First-principles data

SnSiC2 (space group Pmm2) by optB88-vdW → DOS near E_F (about ±0.2 eV) 0.324 states/eV per atom, mean Fermi velocity ⟨v_F⟩ 6.145 10⁵ m/s
Al6BP7 (space group R3m) by PET-OMat-S (machine-learned potential) (remark: without LO-TO splitting) → highest-frequency Γ mode without LO–TO splitting 703 1/cm
AgCuO (space group P21/m) by WC → calculated bandgap energy 0.36 eV
Sr3Bi2 (space group P-3m1) by DFT (LDA) (remark: doubtful: it includes the strain energy of another functional's geometry) → enthalpy of formation -0.93 eV atom⁻¹
SnNbPt2Se8 (space group P2/m) by DFT-r2SCAN → calculated bandgap energy 0.00 eV
La2CoPt3Ge4 (space group P-4m2), FM by DFT-r2SCAN → net spin moment 0.13 μB/atom
ScWN3 (space group Pmc21) by SG4 → calculated min. direct gap 1.707 eV
Mn3Cu3Se8 (space group R-3m), 120-degree spin ordering by DFT-HSE06 → max. atomic spin moment m_s 3.497 μB
Mg2AgGaSeO3 (space group Cm) by DFT-r2SCAN → calculated bandgap energy 1.18 eV
Mg2GeO4 (space group I-42d) by DFT-r2SCAN (remark: doubtful) → directional harmonic mean hole mass ⟨1/m_h*⟩⁻¹ 3.230 mₑ
Li5Ir6Al (space group Immm) by DFT-PBEsol (remark: without LO-TO splitting) → highest-frequency Γ mode without LO–TO splitting 562 1/cm
YCr4C4 (space group I4/m) by DFT-PBEsol (remark: doubtful) → net spin moment 0.03 μB/atom
Ca2LuAgTe4 (space group P2/m) by DFT (LDA) → calculated min. direct gap 0.882 eV
CrB-type MnB, (001) plane strained biaxially by +1% by HISS → calculated bandgap energy 0.00 eV; vs experimental value: unstrained MnB (Pnma): band gap = 0 eV (a metal, no gap)
InSnO3 (space group P-31m) by DFT-r2SCAN → directional harmonic mean hole mass ⟨1/m_h*⟩⁻¹ 0.833 mₑ, Hill shear modulus 31.19 GPa, VRH Young's modulus 84.07 GPa, elastic modulus C11 173.2 GPa, elastic modulus C12 71.92 GPa
SrTaNO2 (space group P4mm) by WC → directional harmonic mean hole mass ⟨1/m_h*⟩⁻¹ 0.513 mₑ